{"compound": "transfer of one hydrogen atom from CH3CH(CH3)OH* to the surface, leaving CH3C(CH3)OH*, on Ru(0001) initially covered with 1.9 EtCp groups/nm²", "system": "periodic surface cell of 1.59 square nanometres", "method": "r²SCAN+rVV10//rev-vdW-DF2", "remark": "the same calculation in rev-vdW-DF2 missed its lab check on clean surfaces' barriers; any barrier to entering the layer is left out", "E_TS relative to the gas-phase reactant [eV]": 0.11}
{"compound": "reaction Mo(C6H6)2* → Mo(cyclo[CCHCHCHCHCH])(C6H6)* + H* on Mo(110) precovered with 11.4 O per nm²", "system": "periodic surface cell of 1.75 square nanometres", "method": "rev-vdW-DF2", "remark": "this method missed its lab check on clean surfaces' barriers; the layer has a lower arrangement that the search missed; the barrier may be too high, as the path starts above the reactants' lowest state; the layer rearranges into a higher form than its reference, and a lower one may exist", "E_TS relative to the gas-phase reactant [eV]": -0.58}
{"compound": "the reaction POF3* → PF3* + O* on Ir(111) precovered with 2.9 PF3 per nm²", "system": "1.03 nm² cell", "method": "rev-vdW-DF2", "remark": "this method missed its lab check on clean surfaces' barriers; any barrier to entering the layer is left out", "E_TS relative to the gas-phase reactant [eV]": -0.47}
{"compound": "the reaction CpH* → (Cp)* + H* on Rh(111) precovered with 7.9 CO per nm²", "system": "1.01 nm² cell", "method": "rev-vdW-DF2", "remark": "this method missed its lab check on clean surfaces' barriers; any barrier to entering the layer is left out", "E_TS relative to the gas-phase reactant [eV]": -1.65}